Computed values

formula  space group  case  theory  remark  result
Heusler AlNbCo2  Fm-3m, no. 225  -  r2SCAN+rVV10  -  crystallographic density Dx 7.61 g/cc; formation energy with respect to competing phases -123 meV atom⁻¹; cohesive energy 5.56 eV/atom; DOS at EF 0.20 per eV per atom
Bi4Na2O7  C2/c, no. 15  (1 1 -1)-oriented surface  DFT-r2SCAN  -  specific surface energy 0.33 J m⁻²
Sc2AsSe  P63/mmc  -  r2SCAN+rVV10  -  ΔHf -1.74 eV/atom
difluorophosphoric anhydride  Cmcm, no. 63  (0 1 0)-oriented surface  r2SCAN+rVV10  perhaps lowered by a distortion  specific surface energy 0.12 J m⁻²
manganese monoboride  Cmcm, no. 63  (1 3 0)-oriented surface  DFT-r2SCAN  -  specific surface energy 3.01 J m⁻²
Fe3Rh4Ge  P4/mmm  -  r2SCAN+DMFT at 600 K with a fixed double counting  -  relative DMFT spectral weight of the magnetic ions at the poorer gap edge (taken as 0 for no gap or a gap set by a wide band) 0.00 %
AsS2  P21  -  a photovoltaic cell's simulation (drift-diffusion, with HSE06's gap and AMSET on r2SCAN's bands)  -  PCE under solar illumination 12.0 %; solar cell fill factor in sunlight 79 %; short-circuit responsivity under the solar spectrum 120 mA/W; open-circuit photovoltage under sunlight 1.27 V
Rh4YCe  F-43m, no. 216  compare: mixture  RPBE  -  Eg (RPBE) 0.00 eV